| crystal | symmetry | measured | method | incompressibility [GPa] |
|---|---|---|---|---|
| ordered In0.5Ga0.5S | P-3m1 | - | PBE+D3(BJ) | 31 |
| BaSrSnTiO6 | Pmm2 | - | SevenNet-l3i5 (machine-learned potential) | 133 |
| Ti3Pd | Pm-3m | - | PBEsol | 144 |
| fluorite-type CoSi2 | Fm-3m | CoSi2 (Fm-3m): bulk modulus 158 GPa (298 K, 660 Å film on Si(100), from fitted C11 and C12, Brillouin scattering) | PET-OMat-S (machine-learned potential) | 178 |
| TaW6 | Fmmm | - | PET-OMAD-S (machine-learned potential) | 276 |
| CdSnO2 | P4/mmm | - | PET-OMat-S (machine-learned potential) | 110 |
| ZnI2 | P4_2/nmc | - | rVV10 | 19 |
| FeCoPdNi | Pmmm | - | PET-OMat-S (machine-learned potential) | 180 |